Simulation summary

Task: estimate the PBEsol result for a (101̄0)-oriented beta-TeO₃ surface (5.7 Å thin film).
Answer: electron affinity 7.6 eV

Task: estimate the r2SCAN result for F substituting for O (next to 2 Ge) in Ba2CuGe2O7 (space group P-421m) (1 in 28).
Answer: lattice constant a 8.527 Å, lattice constant c 5.448 Å, mean distance from the doped site to its 2 nearest neighbours 1.976 Å and change in volume per atom 0.836 %